## Co5Fe5V2Y (space group Imm2)
GGA-PBE results
net spin moment: 1.03 μB/atom

## F9Fe2K3 (space group P-62c)
r²SCAN results
net spin moment: 0.71 μB/atom

## N5Nb4V (space group I4/mmm)
HSE results
net spin moment: 0.20 μB/atom

## austenite (Fe)
GGA-PBE results
remark: not the ground state
net spin moment: 1.06 μB/atom
experiment: Fe (fcc, Fm-3m): saturation moment per atom 2.5 μB (film, metastable fcc, epitaxial, high-spin, lattice constant 3.65 A)

## O8V3Zr (space group P-4m2)
GGA-PBEsol results
net spin moment: 0.25 μB/atom

## α-BiFeO3, (0001) biaxial strain, ε = +0.75%
HSE results
net spin moment: 0.00 μB/atom
experiment: BiFeO3 (perovskite): saturation moment per atom 0.01 μB (in a saturating field, 5 K, weak ferromagnetism of canted antiferromagnet, epitaxial film, SQUID magnetometry)

## CuInSn2O6 (space group Pmm2)
AM05 results
net spin moment: 0.02 μB/atom

## Co4Mn3P4W (space group Pm), (100) biaxial strain, ε = +0.75%
GGA-PBEsol results
net spin moment: 0.84 μB/atom

## F4FeMg (space group Cmmm), -0.75% uniaxial deformation along [001]
rSCAN results
net spin moment: 0.67 μB/atom

## Nb4CoP (space group P4/mcc)
GGA-PBE results
net spin moment: 0.00 μB/atom

## CuF4FeLi (space group P4_122)
r²SCAN results
net spin moment: 0.57 μB/atom

## MnMoO4 (space group Cmmm), at p = 5 GPa
GGA-PBE results
net spin moment: 0.41 μB/atom